Compound & Symmetry & Method & Result & lab value \\
\hline
Cu2Te & Fm-3m & HSE06 & theoretical band gap 0.89 eV & Cu2Te (hexagonal): band gap = 1.1 eV (300 K, direct, uncertain) \\
tetragonal TaTiN & No. 129 & r2SCAN & net magnetic moment 0.00 μB/atom & - \\